According to mBEEF, MnGa2Al6 (P-62m) (-2% uniaxial strain along [0001]) has an atomic volume of 15.2 Å³ per atom.

At the r²SCAN level, intermetallic Pd5AuSn4 (Immm, no. 71) shows an atomic volume of 19.3 Å³ per atom.

At the rev-vdW-DF2 level, In3GaTeSe3 (R3m, no. 160) (-2.4% uniaxial strain along [11-20]) shows an atomic volume of 29.7 Å³ per atom.

According to HSE06, intermetallic Y6Co4AgAu (I4/mmm, no. 139) (remark: doubtful) has an atomic volume of 21.6 Å³ per atom.

According to HSE06, Mg2Cd3Hg3Se2Te6 (P1, no. 1) has an atomic volume of 33.4 Å³ per atom.

At the r²SCAN level, LiCa5Zn5Sn (Imm2) shows an atomic volume of 23.3 Å³ per atom.

At the r²SCAN level, intermetallic CsRbAgBi (P21/m, no. 11) shows an atomic volume of 42.0 Å³ per atom.

According to PET-MAD-S 1.6 (machine-learned potential), Sr2TaNO3 (Immm, no. 71) (at 2 GPa) has an atomic volume of 14.5 Å³ per atom.